DFT results

CeNbO4 (C2/c), (010) surface, 5.6 Å film | HSE06 (remark: doubtful: it includes the strain energy of another functional's geometry) | surface energy γ: 0.97 J/m2
CdSn4Te5 (I4, No. 79) | HSE06 | near-Fermi-level density of states (DOS, window half-width ≈ 0.2 eV): 0.082 states/eV per atom
MoWVSe6 (Cm) | rev-vdW-DF2 | total magnetic moment per atom: 0.06 Bohr magnetons per atom
Bi2Sb2Ga2Te9, germanium substitutional on antimony (Ge_Sb) in a sheet, 1 out of 4 | HSE06 | E_vac − EF: 5.00 eV
NiPd3Ge4 (Cc, No. 9) | MACE-MPA-0 (machine-learned potential) | volume per atom: 15.8 Å³/atom
YNi4Sn6 (I-42m, No. 121) | PBEsol | formation enthalpy: -0.35 eV atom⁻¹
WPt2(010) surface (Immm, No. 71), 7.9 Å thick layer | HSE06 (remark: doubtful: it includes the strain energy of another functional's geometry) | surface energy γ: 3.22 J/m2
Cs2Li2HfSe4 (C222), neutral Li-on-Hf antisite, 36-atom cell | PBEsol | calculated widest DOS gap near the Fermi level EF: 2.471 eV | calculated ε(lowest unoccupied) − ε(highest occupied): 0.000 eV
Ca2LaCu4Ga2(001) surface (C2/m, No. 12), 16.1 Å thick layer | PBEsol | calculated Eg: 0.00 eV
Sr2TiPd3As4 (P-4m2, No. 115) | PBEsol | bulk modulus B0: 97 GPa
La4YSn3(101) surface (I4/mcm, No. 140), 5.6 Å thick layer | HSE06 | calculated Eg: 0.00 eV
SnSi5C3Ge3 (Pmm2, No. 25), neutral tin antisite on the silicon site (Sn_Si) (site 4 of 5), 48-atom supercell | r2SCAN | near-Fermi-level density of states (DOS, window half-width ≈ 0.4 eV): 0.081 states/eV per atom